First-principles data

Calculations on the (110) surface of Li4BaP2 (I41/amd) (4.9 Å film) with DFT (PBEsol) yield a surface energy σ of 0.78 J/m².

With revPBE, we obtain for the (11$\bar{2}$0) surface of copper indium oxide (P3m1, No. 156) (8.6 Å film) a surface energy σ of 0.47 J/m².

With CHGNet 0.3.0 (machine-learned potential), we obtain for the (001) surface of MoAl$_{12}$ (Im$\bar{3}$, No. 204) (3.8 Å film) a surface energy σ of 0.90 J/m².

With DFT (PBEsol), we obtain for the (0001) surface of HfNi$_3$ (P6$_3$/mmc, No. 194) (6.4 Å film) (remark: doubtful: it includes the strain energy of another functional's geometry) a surface energy σ of 2.34 J/m².